DFT results

Calculations on CH3CH2OH_ads on iridium (111) with rev-vdW-DF2 yield a shortest bond from adsorbate O to surface Ir of 2.26 Å, a longest C-H bond length within the adsorbate of 1.11 Å, a C-C bond length within the adsorbate of 1.51 Å, a C-O bond length within the adsorbate of 1.47 Å and a O-H bond length within the adsorbate of 0.98 Å.